Simulation summary

r2SCAN gives AlN3Sc2 (space group Immm, #71) (under biaxial strain of +1% in the (001) plane) (remark: doubtful) an electron band mass of 0.35 m_0.
rigid-ion Morse (force field) gives CaZnO2 (space group R-3m) (remark: without LO-TO splitting) a highest optical phonon frequency at Γ of 653 cm⁻¹.